{"formula": "wurtzite ZnO", "sg": "P63mc", "case": "N on O's site next to a vacancy of O, charge +2, spin 1/2, about Cs symmetry, nucleus: Zn with 3 O at 1.95 to 1.97 Å and 1 N at 2.06 Å, 2.06 Å from the atom with the most spin, mean of 2 alike", "xc": "r²SCAN on HSE06 geometries", "remark": "the isotropic part lacks core polarization", "⁶⁷Zn isotropic hyperfine interaction A_iso [MHz]": -15.2, "b(⁶⁷Zn) (hyperfine convention A∥ = a + 2b) [MHz]": 7.56}